Calculated properties

Formula, System, Theory, Remark, Thermochemical threshold energy at 0 K [eV]
gas-phase dissociative ionization e⁻ + BMe2(dmae) → BMe(dmae)⁺ + CH3 + 2 e⁻, dmae: 2-dimethylaminoethoxo, PBE0-D3(BJ)//ωB97X-D3(BJ), not checked against measurements, 7.73